Formula & Symmetry & System & Theory & Remark & Orientationally averaged effective hole mass (harmonic average) [m0] \\
\hline
Ba2La2O5 & P21/c & +0.75% (001) biaxial strain & r2SCAN & doubtful & 4.081 \\